DFT results

| compound | space group | theory | result |
|---|---|---|---|
| CdZn4Se2Te3 | #160 | DFT (PBEsol) | Hill shear modulus 22.03 GPa; E_VRH 57.86 GPa; elastic tensor component C11 83.92 GPa; elastic tensor component C12 34.91 GPa; elastic tensor component C13 32.42 GPa |
| Pb2Ag2SeTeF2 | #99 | AM05 | calculated smallest valence-to-conduction band gap at the same k-point 1.375 eV |